Task: estimate the PET-OMat-S (machine-learned potential) result for orthorhombic CoPdNi4 (Cmmm) (remark: without LO-TO splitting).
Answer: highest optical phonon frequency at Γ 261 1/cm

Task: estimate the SevenNet-l3i5 (machine-learned potential) result for HfAu2Mg (P4/mmm) (remark: without LO-TO splitting).
Answer: highest optical phonon frequency at Γ 224 1/cm

Task: estimate the HSE06 result for NbSe (P63/mmc) (on the lattice of NbS) (remark: without LO-TO splitting).
Answer: highest optical phonon frequency at Γ 310 1/cm

Q: What does r²SCAN give for tetragonal LiGaSnS4 (I-4) (remark: without LO-TO splitting)?
A: The highest optical phonon frequency at Γ is 365 1/cm.

Q: What does rVV10 give for monoclinic elemental selenium (Se) (C2/m) (under 4 GPa pressure) (remark: without LO-TO splitting)?
A: The highest optical phonon frequency at Γ is 336 1/cm.
Experiment gives Se (trigonal selenium, P3121) at ambient pressure a highest zone-centre phonon of 237 cm⁻¹ (single crystal, A1, Raman).

Task: estimate the MACE-MPA-0 (machine-learned potential) result for trigonal Sn2GeSe3 (P3m1) (remark: doubtful; without LO-TO splitting).
Answer: highest optical phonon frequency at Γ 166 1/cm

Task: estimate the PBEsol result for monoclinic Sn5Si7 (Cm) (remark: without LO-TO splitting).
Answer: highest optical phonon frequency at Γ 466 1/cm

Q: What does rVV10 give for NiNbTe (P3m1) (on the lattice of NiSbTe) (remark: without LO-TO splitting)?
A: The highest optical phonon frequency at Γ is 230 1/cm.

Q: What does PBEsol give for V2MoCr (Fm-3m) (-0.75% uniaxial strain along [110]) (remark: without LO-TO splitting)?
A: The highest optical phonon frequency at Γ is 309 1/cm.

Task: estimate the PET-OMat-S (machine-learned potential) result for cubic NiInGe (F-43m) (remark: without LO-TO splitting).
Answer: highest optical phonon frequency at Γ 182 1/cm

Q: What does PBEsol give for Zr2TiNi (P4mm) (remark: without LO-TO splitting)?
A: The highest optical phonon frequency at Γ is 250 1/cm.

Task: estimate the r²SCAN result for tetragonal ordered Mg0.6Cd0.4Se (I-4m2) (remark: without LO-TO splitting).
Answer: highest optical phonon frequency at Γ 322 1/cm

Q: What does HSE06 give for tetragonal AgIn3As2S2 (P-4m2) (under 4.5 GPa pressure) (remark: without LO-TO splitting)?
A: The highest optical phonon frequency at Γ is 315 1/cm.

Q: What does PBEsol give for tetragonal ZrVGa (P4/nmm) (remark: without LO-TO splitting)?
A: The highest optical phonon frequency at Γ is 273 1/cm.

Task: estimate the PBEsol result for monoclinic NbAl (P21/m) (remark: without LO-TO splitting).
Answer: highest optical phonon frequency at Γ 344 1/cm

Task: estimate the PBEsol result for monoclinic GaAl3PBi3 (Cm) (remark: without LO-TO splitting).
Answer: highest optical phonon frequency at Γ 395 1/cm